First-principles data

DFT (r2SCAN) run on orthorhombic N2 Ti1 Zn1 (Pna2₁) finished: refractive index for light polarized along the a axis = 2.685, refractive index for polarisation parallel to the b-axis = 2.652, n (E ∥ c) = 2.743
DFT (r2SCAN) run on monoclinic Cr2 Mn1 Na2 Se6 (C2/m), at 300 K finished: median velocity of phonons carrying heat along the worst-conducting direction = 0.84 km s⁻¹, median lifetime of heat-carrying phonons along the direction of lowest thermal conductivity = 5.6 ps
DFT (r2SCAN) run on tetragonal Ag1 Al1 S4 Zn2 (I-42m) finished: rms displacement of Al along one axis at 0 K = 5.1 pm, rms displacement of Al along one axis at 300 K = 9.2 pm, rms displacement of S along one axis at 0 K = 5.0 pm, rms displacement of S along one axis at 300 K = 9.7 pm, rms displacement of Zn along one axis at 0 K = 4.9 pm, rms displacement of Zn along one axis at 300 K = 10.9 pm
DFT (r2SCAN) run on monoclinic As1 Cd2 P3 Si2 (C2), at 300 K finished: phononic part of the thermal conductivity = 10 W/mK, κ_lat without phonon-isotope scattering = 10 W/mK, κ_lat (grain size 100 nm) = 3.2 W/mK, thermal diffusivity of the lattice = 6.1 mm²/s, constant-volume volumetric heat capacity ρc_v = 1.64 MJ/(m³ K), heat-capacity-weighted phonon–phonon linewidth in per cent of frequency = 0.94
r2SCAN and r2SCAN+rVV10 run on vacancy-ordered double perovskite Cs2SnCl6 (Fm-3m) finished: static dielectric constant ε_0 = 5.0
DFT (r2SCAN) run on tetragonal Ba1 O5 Pd1 Sm2 (P4/mbm), at 600 K finished: phononic part of the thermal conductivity = 1.9 W/mK, κ_lat without phonon-isotope scattering = 1.9 W/mK, κ_lat (grain size 100 nm) = 1.7 W/mK, thermal diffusivity of the lattice = 0.69 mm²/s, constant-volume volumetric heat capacity ρc_v = 2.71 MJ/(m³ K), heat-capacity-weighted phonon–phonon linewidth in per cent of frequency = 6.3
DFT (r2SCAN) run on Mn₂SiSe₄ olivine, at 600 K finished: third- to second-order force ratio F_3/F_2 in percent at classical thermal displacements = 27, 4ph percentage of the scattering rate of heat-carrying modes = 13, percentage contribution of tunneling to thermal conductivity = 31
r2SCAN+U run on orthorhombic HoMnO₃ finished: root-mean-square displacement of Ho along one axis at 0 K = 0.031 angstrom, root-mean-square displacement of Mn along one axis at 0 K = 0.037 angstrom, root-mean-square displacement of O along one axis at 0 K = 0.054 angstrom
r2SCAN+U run on majindeite (Mg₂Mo₃O₈) finished: mean linear CTE at 300 K = 5.8 ×10⁻⁶ K⁻¹, mean CLTE, 300 K to 1000 K = 7.3 ×10⁻⁶ K⁻¹, fully quasi-harmonic thermal expansion coefficient at 300 K = 5.9 ×10⁻⁶ K⁻¹, thermodynamic Gruneisen parameter (300 K) = 1.09, thermal pressure coefficient γ_V at 300 K = 2.9 MPa/K, zero-point lattice expansion ΔV/V = 0.75 % of volume
r2SCAN+U run on rhombohedral Cr1 O6 Y3 (R-3), at 600 K finished: cutoff frequency for 50% of the phonon heat transport in 100 nm grains = 79 cm⁻¹, cutoff frequency for 90% of the phonon heat transport in 100 nm grains = 203 cm⁻¹
DFT (r2SCAN) run on tetragonal Hg1 Na2 O2 (I4/mmm) finished: highest phonon frequency ω_max = 709 cm⁻¹, frequency of the uppermost LO branch as q → 0 = 709 cm⁻¹, arithmetic mean of the phonon frequencies = 245 cm⁻¹, Debye temperature from the mean lattice vibrational frequency = 470 K, widest phononic band gap = 242 cm⁻¹, zero-point vibrational energy (ZPVE) = 45.5 meV per atom
HSE06+SOC run on triclinic Hf3 O12 Sr4 Ti1 (P-1), n-type carriers finished: absolute Seebeck coefficient S(T = 300 K) at doping level N = 1e+18 cm⁻³ = -539 μV/K, absolute Seebeck coefficient S(T = 300 K) at doping level N = 1e+19 cm⁻³ = -341 μV/K, absolute Seebeck coefficient S(T = 300 K) at doping level N = 1e+20 cm⁻³ = -146 μV/K, absolute Seebeck coefficient S(T = 300 K) at doping level N = 1e+21 cm⁻³ = -20 μV/K
DFT (r2SCAN) run on orthorhombic Sc2 Te1 (Pnma), at 300 K finished: cutoff frequency for 50% of the phonon heat transport in 100 nm grains = 54 cm⁻¹, cutoff frequency for 90% of the phonon heat transport in 100 nm grains = 116 cm⁻¹
HSE06+SOC run on CuH (P63mc) finished: undoped Seebeck coefficient at 900 K in the density-of-states scattering model = -483 μV/K
DFT (r2SCAN) run on Li₄Be₃(PO₄)₃Cl sodalite, at 600 K finished: phononic part of the thermal conductivity = 6.8 W/mK, κ_lat without phonon-isotope scattering = 6.8 W/mK, κ_lat (grain size 100 nm) = 4.4 W/mK, thermal diffusivity of the lattice = 2.2 mm²/s, constant-volume volumetric heat capacity ρc_v = 3.15 MJ/(m³ K), heat-capacity-weighted phonon–phonon linewidth in per cent of frequency = 2.5
r2SCAN+U run on monoclinic Co1 Ir1 O6 Sr3 (C2/c) finished: mean on-site force constant Φ_ii of Sr = 123 N/m, mean on-site force constant Φ_ii of Co = 118 N/m, mean on-site force constant Φ_ii of Ir = 632 N/m, mean on-site force constant Φ_ii of O = 165 N/m